First-principles data

Substitutional vanadium in Si (charge 0, spin 1/2, about D2d symmetry, nucleus: Si with 4 Si at 2.35 to 2.36 Å, 3.88 Å from the atom with the most spin, mean of 8 alike) was studied in PBEsol on HSE06 geometries (remark: the ground state is unsure; not a gapped ground state in this method; sensitive to the k-mesh), where its Voronoi atomic spin population ρ equals 0.002 electrons.
Within HSE06, tungsten at an interstitial site in monoclinic HfO2 (charge +1, spin 1/2, about C1 symmetry, nucleus: Hf with 7 O at 2.04 to 2.26 Å, 4.94 Å from the atom with the most spin) is found to have a Voronoi atomic spin population ρ of 0.007 electrons, a PAW-sphere p spin population of the atom of 0.001 electrons and a d-orbital spin population in the atom's PAW sphere of 0.006 electrons.
Within r2SCAN on HSE06 geometries, hydrogen at an interstitial site neighboring hydrogen at an interstitial site in monoclinic ZrO2 (charge +1, spin 1/2, about C1 symmetry, nucleus: Zr with 7 O at 2.13 to 2.25 Å and 1 H at 2.39 Å, with the most spin) (remark: this charge is never the stable one) is found to have a Voronoi atomic spin population ρ of 0.306 electrons.
Within r2SCAN on HSE06 geometries, carbon-site oxygen in 4H-SiC (4H polytype, charge +1, spin 1/2, on the hexagonal site of C, about Cs symmetry, nucleus: Si with 3 C at 1.85 Å, with the most spin) is found to have a Voronoi atomic spin population ρ of 0.445 electrons.